Simulation summary

formula & symmetry & functional & theoretical electronic band gap [eV] \\
\hline
GaNiAs & F4̄3m & DFT-LDA & 0.00 \\